Li2TeS3 [P21/c], (001) surface, 7.7 Å slab
functional: SG4
CBM depth below vacuum: 4.24 eV

Nb2WS4Se2 [Cm], sheet, 2 layers
functional: HSE06+D3(BJ)
calculated electronic band gap: 0.00 eV